{"compound": "CaPd₄GaSn₂", "space_group": "R3̄m, no. 166", "method": "DFT (r2SCAN)", "bulk modulus [GPa]": 76}
{"compound": "YHf₄Rh₅", "space_group": "P4/mmm, no. 123", "method": "DFT (r2SCAN)", "bulk modulus [GPa]": 159}